Simulation summary

compound; case; theory; remark; result
the reaction AlH3F* → AlH2F* + H* on W(110); -; rev-vdW-DF2; -; "Al-H separation at the saddle point for the dissociating bond 1.94 Å; magnitude of the imaginary vibrational wavenumber at the saddle point, slab kept rigid 295 1/cm; net atomic Bader charges summed over the adsorbate in the transition state -0.42 e; zero-point vibrational energy correction to the forward reaction barrier -0.05 eV"
*AlH(CH3)2Cl → *Al(CH3)2Cl + *H on RuAl(100) (Al-terminated); -; rev-vdW-DF2; -; "Al-H separation at the saddle point for the dissociating bond 3.22 Å; magnitude of the imaginary vibrational wavenumber at the saddle point, slab kept rigid 137 1/cm; net atomic Bader charges summed over the adsorbate in the transition state -1.14 e; zero-point vibrational energy correction to the forward reaction barrier -0.08 eV"
the reaction AlH* → Al* + H* on Al-terminated Al3Ti(110); -; rev-vdW-DF2; -; "Al-H separation at the saddle point for the dissociating bond 2.56 Å; magnitude of the imaginary vibrational wavenumber at the saddle point, slab kept rigid 345 1/cm; net atomic Bader charges summed over the adsorbate in the transition state -0.54 e; zero-point vibrational energy correction to the forward reaction barrier -0.04 eV"
reaction AlH(MeCp)* → Al(MeCp)* + H* on Al/Sc-terminated Al3Sc(111); -; rev-vdW-DF2; -; "Al-H separation at the saddle point for the dissociating bond 2.00 Å; magnitude of the imaginary vibrational wavenumber at the saddle point, slab kept rigid 311 1/cm; net atomic Bader charges summed over the adsorbate in the transition state -0.45 e; zero-point vibrational energy correction to the forward reaction barrier -0.07 eV"
AlH(CH3)2(ads) → Al(CH3)2(ads) + H(ads) on IrAl(110) with mixed Al/Ir termination; -; rev-vdW-DF2; it probably has a faster way to split; "Al-H separation at the saddle point for the dissociating bond 3.62 Å; magnitude of the imaginary vibrational wavenumber at the saddle point, slab kept rigid 520 1/cm; net atomic Bader charges summed over the adsorbate in the transition state 0.45 e; zero-point vibrational energy correction to the forward reaction barrier -0.07 eV"
*AlHCl → *AlCl + *H on Al3Ta(110) (Al-terminated); -; rev-vdW-DF2; -; "Al-H separation at the saddle point for the dissociating bond 2.70 Å; magnitude of the imaginary vibrational wavenumber at the saddle point, slab kept rigid 234 1/cm; net atomic Bader charges summed over the adsorbate in the transition state -0.80 e; zero-point vibrational energy correction to the forward reaction barrier -0.07 eV"
AlH3F* dissociation to AlH2F* + H* on the (110) face of the γ phase of TiAl, Al-terminated; -; rev-vdW-DF2; -; "Al-H separation at the saddle point for the dissociating bond 2.36 Å; magnitude of the imaginary vibrational wavenumber at the saddle point, slab kept rigid 347 1/cm; net atomic Bader charges summed over the adsorbate in the transition state -1.73 e; zero-point vibrational energy correction to the forward reaction barrier -0.08 eV"
the reaction AlH(CH3)2I* → Al(CH3)2I* + H* on Al-terminated θ-CuAl2(001); -; rev-vdW-DF2; -; "Al-H separation at the saddle point for the dissociating bond 2.49 Å; magnitude of the imaginary vibrational wavenumber at the saddle point, slab kept rigid 20 1/cm; net atomic Bader charges summed over the adsorbate in the transition state -0.95 e; zero-point vibrational energy correction to the forward reaction barrier -0.04 eV"
Al/Ni-terminated NiAl(110): AlH3(N(CH3)3)* -> AlH2(N(CH3)3)* + H*; -; rev-vdW-DF2; -; "Al-H separation at the saddle point for the dissociating bond 2.33 Å; magnitude of the imaginary vibrational wavenumber at the saddle point, slab kept rigid 309 1/cm; net atomic Bader charges summed over the adsorbate in the transition state 0.37 e; zero-point vibrational energy correction to the forward reaction barrier -0.05 eV"
reaction AlH2(acac)* → AlH(acac)* + H* on Ru(0001); acac: acetylacetonate; rev-vdW-DF2; -; "Al-H separation at the saddle point for the dissociating bond 2.29 Å; magnitude of the imaginary vibrational wavenumber at the saddle point, slab kept rigid 383 1/cm; net atomic Bader charges summed over the adsorbate in the transition state 0.57 e; zero-point vibrational energy correction to the forward reaction barrier -0.06 eV"
the reaction AlH3Cl* + Rh(CO)2* → RhH(CO)2* + AlH2Cl* on Al/Rh-terminated RhAl(110); -; rev-vdW-DF2; the saddle has no imaginary mode on a rigid slab; "Al-H separation at the saddle point for the dissociating bond 3.15 Å; d(H–Rh) at the transition state for the incipient bond 1.67 Å; net atomic Bader charges summed over the adsorbate in the transition state -0.78 e; zero-point vibrational energy correction to the forward reaction barrier -0.02 eV"
AlH2(CH3)(ads) → AlH(CH3)(ads) + H(ads) on CoAl(110) with mixed Al/Co termination; -; rev-vdW-DF2; -; "Al-H separation at the saddle point for the dissociating bond 2.21 Å; magnitude of the imaginary vibrational wavenumber at the saddle point, slab kept rigid 289 1/cm; net atomic Bader charges summed over the adsorbate in the transition state 0.46 e; zero-point vibrational energy correction to the forward reaction barrier -0.03 eV"